Calculated properties

According to r²SCAN, ZnO in #61 has a mean Zn Bader volume of 11.0 Å³ and a mean O Bader volume of 13.8 Å³.